DFT results

Formula & Space group & System & Method & Remark & Result \\
\hline
Al3As2Sb & P3m1 & on the lattice of Ga3As2Sb & r2SCAN meta-GGA & - & computed minimum vertical band gap 1.112 eV \\
potassium lanthanum tin oxide KLaSn$_2$O$_6$ & Amm2, no. 38 & - & SevenNet-0+D3(BJ) (machine-learned potential) & - & Hill shear modulus 75.66 GPa; isotropic Young's modulus in the Voigt–Reuss–Hill (VRH) scheme 192.8 GPa; ν$_H$ 0.274; longitudinal wave velocity of the polycrystalline aggregate 6.234 km s⁻¹; transverse elastic wave velocity in the polycrystal 3.478 km s⁻¹; Debye temperature derived from elastic moduli 483.2 K \\
Sn$_2$Ge$_7$Si & R3m, no. 160 & - & DFT (PBE) & - & Hill shear modulus 36.25 GPa; isotropic Young's modulus in the Voigt–Reuss–Hill (VRH) scheme 88.74 GPa; C$_{11}$ 104.8 GPa; C$_{12}$ 30.42 GPa; C$_{13}$ 24.29 GPa; C$_{33}$ 114.4 GPa \\
ruthenium platinum vanadium silicide Ru$_3$PtVSi$_5$ & P4mm, no. 99 & - & r2SCAN meta-GGA & - & DOS near E$_F$ (about ±0.2 eV) 0.337 states/eV per atom \\
rubidium calcium indium phosphide RbCaInP$_2$ & P$\bar{4}$m2, no. 115 & - & DFT (PBEsol) & - & average volume per atom 33.3 Å³/atom \\
Sr2ZrSnO6 & Pmm2 & - & MACE-MPA-0 (machine-learned potential) & without LO-TO splitting & ω$_{max}$(Γ) 734 cm-1 \\
Ti-W compound TiW & Cmmm, no. 65 & (001) in-plane biaxial strain of -1% & DFT (PBE) & - & softest optical mode frequency at q = 0 (negative if unstable) 148.1 cm-1 \\
Sb$_4$Se$_3$S$_3$ & Pmn2$_1$, no. 31 & - & DFT-LDA & - & hole effective mass (harmonic mean over directions) 1.141 m_e \\
zinc hafnium fluoride ZnHfF$_6$ & Fm$\bar{3}$m, no. 225 & - & DFT (PBEsol) & doubtful: it includes the strain energy of another functional's geometry & ΔE$_f$ -3.20 eV atom⁻¹ \\
CdSiN$_2$ & P3m1, no. 156 & - & DFT (PBEsol) & - & bulk modulus B$_0$ 152 GPa \\
cadmium tin phosphide CdSnP$_2$ & P3m1, no. 156 & ε_[11$\bar{2}$0] = +1.5%, uniaxial & DFT (PBE) & - & DOS near E$_F$ (about ±0.2 eV) 0.136 states/eV per atom; E$_{strain}$ 1.102 meV atom⁻¹; uniaxial stress (tension positive) 0.809 GPa \\
tantalum niobium oxide TaNb$_3$O$_8$ & Pmmm, no. 47 & (001) in-plane biaxial strain of +1% & DFT (PBEsol) & - & average volume per atom 11.8 Å³/atom \\
Ge$_2$SSe & P4/mmm, no. 123 & - & DFT (PBEsol) & - & average volume per atom 20.3 Å³/atom \\
indium telluride InTe & - & sheet, biaxial strain ε$_∥$ = +2% & DFT (PBE) & - & valence band maximum below the vacuum level 5.35 eV \\
AlAgSSe & R3m, no. 160 & (0001) in-plane biaxial strain of +3% & r2SCAN+D3(BJ) & - & average volume per atom 23.7 Å³/atom \\
sodium tantalum niobium oxide Na$_2$TaNbO$_6$ & C2/c, no. 15 & - & DFT (PBE) & - & mass density 4.937 g/cm^3; average nearest-neighbor distance ⟨d$_{NN}$⟩ 2.052 Å; a-axis length 5.207 Å; unit-cell edge length b 9.726 Å; c lattice constant 11.28 Å; lattice angle β of the conventional cell 101.6 ° \\
HfZrTi2Ge4Si4 & C2 & - & DFT (PBEsol) & - & shortest Hf nearest-neighbour distance 2.642 Å; distance from Hf to its farthest first-shell neighbor 2.892 Å \\
Ba-Ni-Au-Al compound BaNiAuAl$_2$ & P4/nmm, no. 129 & - & DFT (PBE) & - & net magnetization 0.00 μB/atom \\
manganese iron antimonide MnFeSb & P4/nmm, no. 129 & - & revTPSS & - & computed band gap 0.00 eV \\
scandium aluminum nitride ScAlN$_2$ & C2/m, no. 12 & (010) in-plane biaxial strain of +1.6% & B3LYP & - & computed band gap 2.39 eV \\
ZnSiN$_2$ & P3m1, no. 156 & - & AM05 & - & average volume per atom 10.5 Å³/atom \\
mercury bismuth bromide Hg$_2$BiBr & R3m, no. 160 & - & DFT-LDA & - & DOS near E$_F$ (about ±0.2 eV) 0.176 states/eV per atom; mean carrier speed at the Fermi energy 4.084 10⁵ m/s \\
Cd$_2$SO & P4/mmm, no. 123 & - & DFT (PBEsol) & doubtful & DOS near E$_F$ (about ±0.2 eV) 0.014 states/eV per atom \\
zirconium selenide ZrSe$_3$ & - & sheet, biaxial strain ε$_∥$ = -0.8% & DFT (PBE) & - & valence band maximum below the vacuum level 5.20 eV \\